{"compound": "hydroxylated wurtzite ZnO(0001), with 5.6 bridging OH per nm²", "system": "surface Zn atom (bonded to 3 O, and to F of the adsorbate; 1.2 Å below the adsorbate-free surface's top heavy atom) beside reacted HF (split into F (on Zn) and H (on O)), coverage 0.92 per nm²", "method": "r2SCAN ΔSCF on r2SCAN+rVV10 geometries", "remark": "its lab check passed, but had no case like this; the slab has an unscreened polarization field; other products may be lower", "final-state (screening) part of the Zn 2p3/2 shift (relative to the substrate's own line) [eV]": 0.35}